{"compound": "hafnium (Hf)", "space_group": "P63/mmc", "system": "vacancy-assisted Cr migration, on Hf's site, paired with a vacancy of Hf", "method": "PBEsol on r2SCAN geometries", "remark": "the same calculation in r2SCAN missed its lab check on differences between solutes", "activation energy of diffusion with equilibrium vacancies [eV]": 3.18, "diffusion activation energy at constant vacancy concentration [eV]": 0.83}
{"compound": "Co substituting for one Ru atom in the first layer of the Ru(10-10) surface", "method": "BEEF-vdW on rescaled rev-vdW-DF2 geometries", "remark": "the same calculation in rev-vdW-DF2 missed its lab check on pure metals; its moment differs between functionals, so its structure may too", "energy of substituting an atom from ferromagnetic solid cobalt for ruthenium, with the removed atom going to solid ruthenium [eV]": -0.08}
{"compound": "the reaction Si3H8* → SiH3SiHSiH3* + H* on Ni/Si-terminated NiSi(111) precovered with 1.7 CH2CHCH2 per nm²", "system": "1.16 nm² cell", "method": "RPBE//rev-vdW-DF2", "remark": "getting through the layer probably has a higher barrier; the reactant is unbound in this method, so this means little", "forward barrier Ea,fwd, referenced to the adsorbed reactant [eV]": 0.33}
{"compound": "originally bare monoclinic HfO2(-111) to which HF has been added at 0.8 per nm²", "system": "recoil ejection of F from the surface, kick along the outward normal to the F atom, which has 2 F-Hf bonds to the surface and lies 0.81 Å below the highest atom, 1.31 nm² cell at 0 K", "method": "r2SCAN molecular dynamics", "remark": "not checked against measurements; the fragment may still share charge with the slab where its flight was stopped", "recoil ejection threshold [eV]": 8.39, "threshold recoil energy as a multiple of the removal energy without relaxation": 1.12}
{"compound": "cleavage of the Si–Si bond in the Si cluster model Si(SiH3)(OH)2-SiH3 by aqueous F⁻", "system": "no further explicit waters, etchant at 1 mol/L, associative path", "method": "PBE0-D3(BJ)/SMD//B3LYP-D4", "remark": "this method missed its lab check; with so few waters the separated reactants lie too high, so the etchant seems too reactive", "ΔGRC relative to isolated reactants (T = 25 °C) [kJ/mol]": -44.8, "G(TS1) − G(separated reactants) for Si–F formation at 25 °C [kJ/mol]": -19.3, "relative Gibbs energy of intermediate 1 (adduct, 25 °C, separated reactants = 0) [kJ/mol]": -48.6, "G(TS2) − G(separated reactants) for the Si–Si bond-breaking step at 25 °C [kJ/mol]": -42.0, "Gibbs free energy of the second intermediate (bond cleaved, new group on the central atom) relative to the separated reactants at 25 °C [kJ/mol]": -52.2, "ΔG‡ for H transfer via TS3 measured from the separated reactants at 25 °C [kJ/mol]": -51.0}
{"compound": "3C-silicon carbide", "system": "Zn replacing Si, 3C polytype, charge +1, spin 3/2, about Td symmetry, nucleus: Si with 4 C at 1.88 to 1.89 Å, 4.64 Å from the atom with the most spin, mean of 12 alike", "method": "DD-PBE0 on HSE06 geometries", "net unpaired spin inside the atomic Voronoi polyhedron [electrons]": 0.004}
{"compound": "bare NiAl(110)", "system": "Cl atom (bonded to W, and to Al of the surface; Cl-W 2.72 Å, Cl-surface Al 2.27 Å) of intact adsorbed WOCl4, coverage 1.08 per nm²", "method": "r2SCAN on r2SCAN+rVV10 geometries", "remark": "partly dissociated, with a bond stretched by over 18%", "Bader charge on Cl in the ground state [e]": -0.76, "Bader charge on Cl in the core-hole state, including the charge of the hole [e]": -0.10, "Bader electrons gained by the adsorbate upon core-hole creation (overestimates the charge transfer)": 0.54}
{"compound": "single interstitial Pt atom in a-Ta39Al14N47", "system": "relaxed from the largest voids, mean over sites", "method": "r2SCAN meta-GGA", "remark": "not checked against measurements; a learned potential made the glass; an estimate, as the glass settled further at some sites", "heat of solution relative to bulk Pt [eV]": -0.24}
{"compound": "amorphous Si3N4 functionalized with NH2 (4.3/nm²) and NH (4.3/nm²)", "system": "etch step (*N)2(*NH)Si(OH) + H2O(g) → (*N)(*NH)Si(OH)2 + *NH (H2O breaking the Si-N back bond (to *N), with a neighbouring group of the surface as the proton's relay), at the Si that starts bonded to O at 1.64, N at 1.71, N at 1.79 and N at 1.86 Å, whose 1.86 Å bond breaks, 1.16 nm² cell", "method": "rev-vdW-DF2//r2SCAN+rVV10", "remark": "r2SCAN+rVV10 missed its lab check on barriers; a higher saddle may lie on the way; a lower path may exist; its edge-sharing tetrahedra may be unusually reactive; one patch of a glass that a learned potential made; one site of one small amorphous model; the surface is metastable, as it has a lower form", "intrinsic activation barrier (referenced to the adsorbed reactants) [eV]": 1.56, "barrier height relative to the separated reactants [eV]": 0.91, "Ea,rev [eV]": 2.54}
{"compound": "parallel bilayer of H-WTe2 on HfS2 sliding from AbC AbA to AbC BcB stacking", "system": "sites lettered from the bottom, anions in capitals, strained to a common lattice", "method": "optB86b-vdW", "remark": "not checked against measurements", "unit-cell parameter [Å]": 3.567}
{"compound": "hydroxylated wurtzite ZnO(10-10), with 3.0 terminal OH, 3.0 bridging OH and 3.0 H2O per nm²", "system": "surface Zn atom (bonded to 4 O, and to O of the adsorbate; 1.4 Å below the adsorbate-free surface's top heavy atom) beside reacted acetic acid (split into C2H3O2 (on Zn) and H (on O)), coverage 0.75 per nm²", "method": "r2SCAN+rVV10", "remark": "other products may be lower", "minimum Zn–O bond length [Å]": 1.99, "length of the longest zinc–oxygen bond [Å]": 2.06, "Zn–O bond length to the adsorbate [Å]": 2.20}
{"compound": "amorphous multicomponent oxide with In, Ga and Zn cations in a mole ratio of 4:1:1", "system": "In atom (neighbours O at 2.07, 2.08, 2.16, 2.18, 2.51 and 2.60 Å; nearest metal Zn at 3.01 Å; 6.13 Å from the defect) at an O vacancy holding one H (charge 0; as H on metal; the missing O was bonded to 3 In; nearest metals In at 1.9 Å, In at 2.3 Å, In at 2.8 Å, In at 3.1 Å and Ga at 3.1 Å)", "method": "LAK on r2SCAN geometries", "remark": "a learned potential made the glass; the structure isn't a minimum in HSE06; this form is never the stable one in HSE06", "local s spin magnetization inside the PAW sphere [electrons]": 0.002, "p-orbital spin population in the atom's PAW sphere [electrons]": 0.001, "net spin of d character in the atom's projector augmented-wave sphere [electrons]": 0.000}
{"compound": "amorphous indium gallium oxide with an atomic In:Ga ratio of 1:1", "system": "In atom (neighbours O at 2.09, 2.14, 2.19, 2.26, 2.34 and 2.52 Å; nearest metal In at 3.13 Å; 2.22 Å from the defect) at an O vacancy (charge +2; the missing O was bonded to 4 In; nearest metals In at 2.1 Å, In at 2.2 Å, In at 2.2 Å, In at 2.2 Å and Ga at 3.4 Å)", "method": "r2SCAN meta-GGA", "remark": "not checked against measurements; a learned potential made the glass; without the cell's charged background, about 0.2 eV higher per unit of positive charge; with the core hole its sign may differ", "In 1s XPS binding energy shift (initial-state approximation) referenced to the mean of all In sites in the defect-free film [eV]": 0.53, "change in the atom's initial-state In 1s binding energy on introducing the defect [eV]": 0.42}
{"compound": "vitreous SrTiO3", "system": "reaction Ti-O + NH3 → Ti-NH2 + H-O of one molecule with one Ti-O bond, at one 1.98 Å bond picked for a low transition state and for a low product, with the attacked Ti bonded to 5 O, and the leaving O to 3 Ti and 1 Sr at angles of 96°, 107° and 156° to the bond, at the transition state", "method": "r2SCAN+rVV10", "remark": "a learned potential made the glass; other bonds change too; the attacked bond doesn't fully break", "partial charge of the attacked titanium from Bader analysis [e]": 2.21, "atoms-in-molecules (AIM) net charge of the leaving oxygen [e]": -1.37, "QTAIM charge of the molecule's N atom [e]": -1.46, "net Bader charge on the transferring H [e]": 0.54}
{"compound": "one H atom on free-standing graphene with a divacancy whose 4 rim atoms are replaced by N", "system": "where it lands", "method": "r2SCAN+rVV10", "distance from the midplane of the sheet [Å]": 0.00, "net Bader charge of hydrogen [e]": 0.59, "PAW-sphere magnetic moment of H [Bohr magnetons]": 0.00, "distance from the guest H to the nearest N atom in the sheet [Å]": 1.05, "maximum atomic displacement in the sheet [Å]": 0.16, "total magnetic moment [Bohr magnetons]": 1}
{"compound": "reaction Ir(cod)(Cp)* → Ir(cyclo[CCH2CH2CHCHCH2CH2CH])(Cp)* + H* on Ir(211) precovered with 5.5 H per nm²", "system": "1.82 nm² cell, cod: 1,5-cyclooctadiene", "method": "optB88-vdW//rev-vdW-DF2", "remark": "the same calculation in rev-vdW-DF2 missed its lab check on clean surfaces' barriers; an adsorbate's ring lies on the surface, and has nearly left its metal; the barrier may be far too high, as the path may not begin at the reactant's lowest pose", "forward barrier Ea,fwd, referenced to the adsorbed reactant [eV]": 0.58}
{"compound": "amorphous InGaZnO4", "system": "O atom (bonded to 2 In and 1 Ga; 3.27 Å from the defect) at interstitial H (charge -1; as a hydroxyl; nearest metals Ga at 2.6 Å, Ga at 2.7 Å, In at 2.9 Å, Ga at 3.0 Å and Ga at 3.4 Å)", "method": "r2SCAN meta-GGA", "remark": "not checked against measurements; a learned potential made the glass; metals trap two of the electrons, and in HSE06 such forms are almost never as stable as charge +1; includes a lasting rearrangement of the glass; without the cell's charged background, about 0.2 eV higher per unit of positive charge; with the core hole its sign may differ", "O 1s XPS binding energy shift (initial-state approximation) referenced to the mean of all O sites in the defect-free film [eV]": -0.40, "change in the atom's initial-state O 1s binding energy on introducing the defect [eV]": 0.09}
{"compound": "Mn at the Σ5 (001) twist GB in bcc Mo", "system": "one solute atom per 0.99 nm²", "method": "RPBE", "remark": "the same calculation in r2SCAN missed its lab check", "lowest segregation energy, referenced to a substitutional site in bulk Mo (negative values favour segregation) [eV]": -0.57}
{"compound": "clean α-Al2O3(0001)", "system": "In atom (bonded to 3 Cl, and to 3 O of the surface) of intact adsorbed InCl3, coverage 0.73 per nm²", "method": "HSE06 ΔSCF on r2SCAN+rVV10 geometries", "remark": "not checked against measurements", "In 3d5/2 chemical shift referenced to the indium atom bonded to 3 Cl in the free InCl3 molecule [eV]": -2.06}
{"compound": "cleavage of CH3CH(CH3)NCCH3* into CH3C(CH3)NCCH3* and H* on the Al/Cu-terminated (101) surface of θ-phase CuAl2", "method": "rev-vdW-DF2", "remark": "not checked against measurements", "reaction energy for separately adsorbed reactants and products [eV]": 0.77}
{"compound": "2H-aluminum nitride", "system": "Os replacing Al, charge 0, spin 1/2, about Cs symmetry, nucleus: Al with 4 N at 1.88 to 1.91 Å, 3.25 Å from the atom with the most spin", "method": "DD-PBE0 on HSE06 geometries", "²⁷Al CQ [MHz]": 3.26, "net unpaired spin inside the atomic Voronoi polyhedron [electrons]": 0.004}
{"compound": "amorphous multicomponent oxide with In, Ga and Zn cations in a mole ratio of 2:1:3", "system": "O atom (bonded to 1 In and 2 Zn; 3.66 Å from the defect) at interstitial H (charge +1; as a hydroxyl; nearest metals Zn at 2.3 Å, Zn at 2.5 Å, Zn at 2.5 Å, Zn at 2.6 Å and Ga at 2.8 Å)", "method": "r2SCAN meta-GGA", "remark": "not checked against measurements; a learned potential made the glass; without the cell's charged background, about 0.2 eV higher per unit of positive charge; with the core hole its sign may differ", "O 1s XPS binding energy shift (initial-state approximation) referenced to the mean of all O sites in the defect-free film [eV]": -0.63, "change in the atom's initial-state O 1s binding energy on introducing the defect [eV]": 0.04}
{"compound": "rhodium (Rh)", "space_group": "Fm-3m", "system": "step edge parallel to [001] between (110) terraces, unreconstructed, one layer high, from the vicinal (320) surface with terraces 6.7 Å wide, for the Rh atom with 6 neighbours within 3.20 Å", "method": "DFT (PBEsol)", "outward displacement from the bulk position normal to the vicinal surface [Å]": -0.14, "average change from bulk in the lengths of bonds to neighboring atoms [%]": -2.5, "centre of gravity of the occupied d states referenced to the Fermi energy [eV]": -2.17}
{"compound": "amorphous indium zinc oxide with an atomic In:Zn ratio of 5:1", "system": "18 O atoms (those within 4 Å of the defect) at an O vacancy with one H 3.4 Å away (charge -1; as H on metal; the missing O was bonded to 3 In and 1 Zn; the metals nearest to the vacant site are In at 1.7 Å, In at 2.0 Å, In at 2.4 Å, In at 2.5 Å and Zn at 3.7 Å)", "method": "r2SCAN meta-GGA", "remark": "not checked against measurements; a learned potential made the glass; the structure isn't a minimum in HSE06; it may ionize in a larger cell; metals trap two of the electrons, and in HSE06 such forms are almost never as stable as charge +1; without the cell's charged background, about 0.2 eV higher per unit of positive charge", "mean initial-state O 1s core-level shift (CLS) in binding energy vs. the same atoms without the defect [eV]": 0.07}
{"compound": "O vacancy with 2 H atoms added near the interface between Al2O3 and Al0.25Ga0.75N(0001)", "system": "0.8 Å into the amorphous Al2O3 from interface 1, the Ga face, (0001), of Al0.25Ga0.75N against Al2O3", "method": "HISS", "remark": "one site in one model; shallow levels aren't counted; the passivant doesn't stay bonded at the defect; includes a wider rearrangement of the stack; its depth differs with its charge", "equilibrium trap charge state with the Fermi level at Ev of Al0.25Ga0.75N [e]": 4, "stable charge state for the Fermi level at the Al0.25Ga0.75N conduction band minimum [e]": 0.00}
{"compound": "α-cristobalite SiO2(101) with 4.9 Q³ silanols/nm²", "system": "O atom (in C10H10LaO3; bonded to 2 O) of the adsorbed product of the step O-La(C5H5)2* + O3 → O-La(C5H5)(C5H5O3)* (earlier: LaCp3 binds at O-H and loses Cp as CpH), coverage 0.61 per nm²", "method": "r2SCAN ΔSCF on r2SCAN+rVV10 geometries", "remark": "not checked against measurements; the product may have lower forms", "initial-state part of the O 1s shift (relative to O bonded to 2 O in gaseous O3) [eV]": -5.31}
{"compound": "reactant-side complex (gas-phase protolysis, W(OH)Cl4 + H2O → W(OH)2Cl3 + HCl)", "system": "doublet", "method": "ωB97M-V//ωB97X-D3(BJ)", "remark": "not checked against measurements; strong spin-orbit coupling is left out", "ΔH(298 K) relative to separated reactants [kJ/mol]": -70.4}
{"compound": "amorphous multicomponent oxide with In, Ga and Zn cations in a mole ratio of 1:2:1", "system": "O atom (bonded to 1 In, 2 Ga and 1 Zn at 1.84 to 2.33 Å), defect-free, quenched sample 8", "method": "HSE06 on r2SCAN geometries", "remark": "such values missed their lab check; a learned potential made the glass", "¹⁷O C_Q [MHz]": -3.65}
{"compound": "rutile tin dioxide", "system": "Zn replacing Sn, net spin 1 μB at charge -1 and 0 μB at charge -2", "method": "HISS", "remark": "such values missed their lab check", "vertical optical emission energy, conduction band to defect, charge -1 before capture [eV]": 0.68, "vertical optical transition energy for electron ionization at q = -2 [eV]": 3.49, "Eem^vert (h⁺ capture, initial q = -2) [eV]": 0.56, "vertical hole photoionization energy of the defect in charge state -1 [eV]": 3.37}
{"compound": "Si0.5Ge0.5(100)-(2×1):H with one H per dimer atom", "system": "C atom (in C9H21O3Ti; bonded to 3 H and C; one of 6 alike) of the adsorbed product of the step Si-H* + Ti(OiPr)4 → Si-Ti(OiPr)3* + iPrOH, coverage 0.82 per nm²", "method": "r2SCAN+rVV10", "remark": "one random arrangement of the alloy; the product may have lower forms", "bond distance R(C–H) [Å]": 1.09, "C–C bond length [Å]": 1.52, "z coordinate relative to the highest non-hydrogen atom of the slab without adsorbate [Å]": 4.1}
{"compound": "gaseous TiCl(OH)3", "system": "name: chlorotrihydroxotitanium", "method": "binary-encounter-Bethe (BEB) theory on G0W0 levels//ωB97X-D3(BJ)", "remark": "not checked against measurements", "total electron impact ionisation cross-section at 100 eV [Å²]": 13.0, "total electron impact ionisation cross-section at 200 eV [Å²]": 10.8, "total electron impact ionisation cross-section at 500 eV [Å²]": 6.60, "total electron impact ionisation cross-section at 1000 eV [Å²]": 4.07}
{"compound": "amorphous indium zinc oxide with an atomic In:Zn ratio of 1:1", "system": "O atom (neighbours Zn at 1.98 Å (which has 4 O), In at 2.15 Å (5 O), In at 2.16 Å (5 O), Zn at 2.20 Å (5 O)), defect-free, quenched sample 6, 1 eV broadening, energy scale calibrated to ZnO's measured peak", "method": "r2SCAN with a full core hole", "remark": "such values missed their lab check; a learned potential made the glass", "leading-edge position of the O K-edge XAS at σ_abs = 0.25 Mb [eV]": 531.22, "O K-edge XAS centroid (528–548 eV) [eV]": 538.29, "O K-edge XAS peak position (1st of 2 peaks) [eV]": 534.6, "energy of the 2nd of 2 peaks in the O K-edge XANES [eV]": 537.1}